DFT results

r2SCAN run on tetragonal Ga2Al2AsSb3 in P-4m2, Zn_Ga center, substitution level 1/8 finished: computed largest gap near EF = 0.725 eV, computed energy gap between occupied and unoccupied states = 0.000 eV
HSE06 run on hexagonal Y6AlSb2 in P-62m (remark: doubtful: it includes the strain energy of another functional's geometry) finished: enthalpy of formation = -0.77 eV atom⁻¹
MGGAC run on spinel nickel orthogermanate finished: max. atomic spin moment ms = 1.708 μ_B; vs experiment: ordered moment 2.2 μB (spinel, for Ni, neutron diffraction)
r2SCAN run on tetragonal Ta3VW4 in P4/mmm, (110) surface, slab thickness = 9.0 Å finished: mean nearest-neighbour distance = 2.676 Å, slab thickness d between the centres of the outermost atoms = 6.769 Å, smallest interatomic separation = 2.549 Å
PET-OMat-S (machine-learned potential) run on rhombohedral In2Ga3Al2P7 in R3m finished: enthalpy of formation = -0.40 eV atom⁻¹
OFR2 run on monoclinic Fe3Pd3PtNi2 in Cm finished: electronic density of states near the Fermi level (within about 0.4 eV) = 0.817 states/eV per atom, spin polarization ratio near the Fermi energy = -59.87 %, max. atomic spin moment ms = 3.171 μ_B
r2SCAN run on tetragonal NbW2Mo4 in I4mm, (100) surface, slab thickness = 6.3 Å (remark: doubtful: the cells may differ in a second way, such as a distortion that only some of them made, so their differences needn't come from the stated change) finished: WF = 3.92 eV
HISS run on orthorhombic potassium silver trifluoride in Pnma, (100) surface, slab thickness = 12.3 Å finished: electronic density of states near the Fermi level (within about 0.2 eV) = 0.183 states/eV per atom
r2SCAN run on orthorhombic TiNbSi in Ima2 finished: enthalpy of formation = -0.70 eV atom⁻¹
PBEsol run on D019 MoIr3, (0001) surface, slab thickness = 6.6 Å finished: γ_surf = 2.86 J/m²
r2SCAN run on LiNbO3-type LiUO3, (11-20) surface, slab thickness = 10.8 Å finished: IP = 4.30 eV
HISS run on tetragonal Y3Pd2Zn in P4/mmm finished: electronic density of states near the Fermi level (within about 0.4 eV) = 0.532 states/eV per atom